Crystal, Symmetry, Method, Refractive index at long wavelengths, Electronic permittivity, Refractive index at 589 nm, Birefringence at long wavelengths, Birefringence at 589 nm, Abbe number
monoclinic CaBeSi2O6, "C2/c, monoclinic", r2SCAN shifted to the HSE06 gap, 1.61, 2.58, 1.62, 0.028, 0.029, 79